Simulation summary

r²SCAN predicts that an In atom (bonded to 4 O and 1 H; to 6 O without the defect; 1.83 Å from the defect) at interstitial H (charge -1; as H on metal; nearest metals Ga at 1.8 Å, In at 1.8 Å, In at 2.9 Å, Ga at 3.0 Å and Ga at 3.3 Å) in amorphous InGaO_x (In/Ga = 2/1) (remark: such values missed their lab check, which had only other elements; a learned potential made the glass; usually not the lowest form at this charge) has an indium-115 quadrupolar coupling C_Q of -192 MHz and a quadrupolar asymmetry of 0.72.
LAK on r2SCAN geometries predicts that an In atom (bonded to 6 O; 2.32 Å from the defect) at an O vacancy (charge 0; the missing O was bonded to 2 In and 2 Ga; nearest metals In at 1.9 Å, Ga at 2.2 Å, In at 2.3 Å, Ga at 2.4 Å and In at 2.9 Å) in a-In–Ga–Zn–O with cation ratio In:Ga:Zn = 3:2:1 (remark: such values missed their lab check, which had only other elements; a learned potential made the glass) has an indium-115 quadrupolar coupling C_Q of 163 MHz.
HSE06 on r2SCAN geometries gives an In atom (bonded to 6 O; 2.66 Å from the defect) at interstitial H (charge -1; as a hydroxyl; nearest metals In at 2.6 Å, In at 2.7 Å, Ga at 2.9 Å, Ga at 3.0 Å and Ga at 3.2 Å) in amorphous InGaO_x (In/Ga = 1/2) (remark: such values missed their lab check, which had only other elements; a learned potential made the glass; metals trap two of the electrons, and in HSE06 such forms are almost never as stable as charge +1; includes a lasting rearrangement of the glass) an indium-115 quadrupolar coupling C_Q of 157 MHz.
HSE06 on r2SCAN geometries predicts that an In atom (bonded to 5 O; 3.27 Å from the defect) at interstitial H (charge +1; as a hydroxyl; nearest metals In at 2.4 Å, In at 2.7 Å, In at 2.8 Å, In at 2.9 Å and In at 3.3 Å) in amorphous InZnO_x (In/Zn = 2/1) (remark: such values missed their lab check, which had only other elements; a learned potential made the glass) has an indium-115 quadrupolar coupling C_Q of -101 MHz.